First-principles data

DFT (r2SCAN) predicts that vacancy-mediated Fe diffusion in elemental tantalum (Ta) (Im-3m, #229) (substituting for Ta, as a complex with a vacant Ta site) (remark: not checked against measurements) has a migration energy for three-dimensional diffusion of 1.31 eV, an E_saddle,max (solute hops) − E_min (solute–vacancy pair) of 1.31 eV and an impurity–vacancy binding energy (positive if attractive) of 0.35 eV. rev-vdW-DF2 predicts that H loss from SiH₃CH₃* to give SiH₂CH₃* and H* on the Si-terminated (111) facet of CoSi₂ already carrying 16.1 Si adatoms per nm² (in-plane cell area 1.12 nm²) (remark: this method missed its lab check on clean surfaces' barriers; it binds differently on the clean surface) has a TS energy shift, covered minus clean surface, gas-referenced of 0.22 eV. DFT (r2SCAN) predicts that an O atom (bonded to 1 In and 2 Ga; 2.80 Å from the defect) at an O vacancy with one H 2.6 Å away (charge -1; as H on metal; the missing O was bonded to 3 In; the metals nearest to the vacant site are In at 1.5 Å, In at 2.0 Å, In at 2.3 Å, Ga at 3.1 Å and Zn at 3.2 Å) in amorphous mixed oxide of indium, gallium and zinc in the atomic proportions 2:3:1 (remark: not checked against measurements; a learned potential made the glass; metals trap two of the electrons, and in HSE06 such forms are almost never as stable as charge +1; without the cell's charged background, about 0.2 eV higher per unit of positive charge; with the core hole its sign may differ) has an initial-state O 1s core-level binding energy shift relative to the O average in the defect-free film of -0.08 eV and an initial-state chemical shift of the O 1s XPS binding energy from the same atom's defect-free value of 0.06 eV. LAK on r2SCAN geometries predicts that a Ga atom (neighbours O at 1.89, 1.95, 2.04, 2.05, 2.08 and 2.22 Å; nearest metal Ga at 2.89 Å; 6.03 Å from the defect) at an O vacancy holding one H (charge 0; as H on metal; the missing O was bonded to 2 In and 2 Zn; nearest metals Zn at 1.9 Å, In at 2.3 Å, In at 2.3 Å, Zn at 2.5 Å and Zn at 3.1 Å) in amorphous mixed oxide of indium, gallium and zinc in the atomic proportions 3:1:1 (remark: not checked against measurements; a learned potential made the glass; it may ionize in a larger cell; the isotropic part lacks core polarization; this form is never the stable one in HSE06) has a ⁶⁹Ga isotropic hyperfine coupling constant of 141 MHz, a smallest-magnitude ⁶⁹Ga A-tensor principal value of 137 MHz, a principal value of A(⁶⁹Ga) with the second-largest magnitude of 138 MHz and a largest-magnitude ⁶⁹Ga A-tensor principal component of 148 MHz. DFT (r2SCAN) gives a Ga atom (bonded to 4 O; 3.66 Å from the defect) at an O vacancy (charge 0; the missing O was bonded to 2 Ga and 2 Zn; nearest metals Zn at 2.1 Å, Ga at 2.2 Å, Ga at 2.2 Å, Zn at 2.3 Å and Ga at 3.5 Å) in Ga-Zn-O in the amorphous phase (Ga:Zn at. ratio 2:1) (remark: such values missed their lab check; a learned potential made the glass) a gallium-71 quadrupolar coupling C_Q of -14.5 MHz and a quadrupolar asymmetry parameter ηQ of 0.89. rev-vdW-DF2 gives the reaction Pt(CH3)2(cod)* + O* → Pt(CH3)2* + cyclo[CH(O)CH2CH2CHCHCH2CH2CH]* on Pt(111) (cod: 1,5-cyclooctadiene) (remark: this method missed its lab check; only an estimate, as no saddle converged) an activation energy Ea (reference: reactants adsorbed separately) of 1.55 eV. G0W0@ωB97X-D3(BJ)//ωB97X-D3(BJ) predicts that gaseous InMe(iPr) (name: isopropyl(methyl)indium) (remark: not checked against measurements) has an IE of occupied level 7, numbered from the top with degenerate levels merged of 12.1 eV, an IE of occupied level 8, numbered from the top with degenerate levels merged of 13.6 eV, an IE of occupied level 9, numbered from the top with degenerate levels merged of 14.0 eV, an IE of occupied level 10, numbered from the top with degenerate levels merged of 15.0 eV, an IE of occupied level 11, numbered from the top with degenerate levels merged of 15.3 eV and an IE of occupied level 12, numbered from the top with degenerate levels merged of 18.7 eV. DFT (r2SCAN) predicts that an O atom (bonded to 2 In and 1 Ga; 3.12 Å from the defect) at an O vacancy holding one H (charge +1; as H on metal; the missing O was bonded to 2 In, 1 Ga and 1 Zn; nearest metals Ga at 1.9 Å, Zn at 2.1 Å, In at 2.3 Å, In at 2.7 Å and In at 3.2 Å) in amorphous mixed oxide of indium, gallium and zinc in the atomic proportions 3:2:1 (remark: such values missed their lab check; a learned potential made the glass) has an electric quadrupole coupling constant C_Q of the O-17 nucleus of 4.41 MHz and a quadrupolar asymmetry parameter ηQ of 0.78. LAK on r2SCAN geometries gives a Ga atom (bonded to 4 O; 3.02 Å from the defect) at interstitial H (charge -1; as H on metal; nearest metals In at 1.8 Å, In at 1.8 Å, Ga at 3.0 Å, Ga at 3.1 Å and In at 3.3 Å) in In-Ga-O in the amorphous phase (In:Ga at. ratio 2:1) (remark: such values missed their lab check; a learned potential made the glass; usually not the lowest form at this charge) a gallium-71 quadrupolar coupling C_Q of -14.1 MHz. DFT (PBEsol) predicts that diffusion of the C_O-V_O complex in hexagonal germanium(IV) oxide (path: the lowest for long-range travel along one line, charge -2) (remark: not checked against measurements) has a migration barrier of 2.26 eV. RPBE//rev-vdW-DF2 gives TiCl4 adsorbed on Al-terminated Al3Ti(110) precovered with 17.1 H per nm² (1.4 nm² cell) (remark: the same calculation in rev-vdW-DF2 missed its lab check on clean surfaces; an adsorbed state may be short-lived; the search may have missed a lower arrangement of the layer) an E_ads (negative if bound) of -0.10 eV. RPBE//rev-vdW-DF2 predicts that Si₃H₈* + Br* → SiH₃SiH₂SiH₂* + HBr* on the Si-terminated HfSi(210) surface (b < c < a) (remark: not checked against measurements; an adsorbate has partly split) has a reaction energy for separately adsorbed reactants and products of 1.12 eV.